| crystal | case | functional | remark | result |
|---|---|---|---|---|
| thermal (non-plasma) ALD of Ni onto Ni(111) with sequential Ni(tmeda)Cl2 and SiH4 exposures, Ni(tmeda)Cl2 first | doses: 10 Pa for 2 s then 100 Pa for 10 s, with 5 s purges, tmeda: tetramethylethylenediamine | a mean-field microkinetic model on rev-vdW-DF2 (worse than guessing on published processes) | this model missed its lab check; the model has no sink for the precursor's carbon, so any that stays limits growth; some by-products' volatility is assumed; no growth of Ni, with solid Si favoured; that may be false, as this functional puts deposition too far uphill | net GPC (Ni, 100 °C) 0.010 atoms/nm² |
| thermal ALD of NiSi on Ni/Si-terminated NiSi(010) (axes b < a < c) from NiCp(NO), then SiHCl3, then H2 | doses: 10 Pa for 2 s then 100 Pa for 10 s then 100 Pa for 10 s, with 5 s purges | a mean-field microkinetic model on r2SCAN+rVV10//rev-vdW-DF2 (worse than guessing on published processes) | this model missed its lab check; growth from the precursor alone may be false; the model has no sink for the precursor's carbon, so any that stays limits growth; some by-products' volatility is assumed; saturation is unsure, as dense layers rebuild the surface; no growth of NiSi, with solid Si3N4 favoured; that may be false, as this functional puts deposition too far uphill | net GPC (Ni, 100 °C) 0.00 atoms/nm²; net GPC (Si, 100 °C) 0.00 atoms/nm² |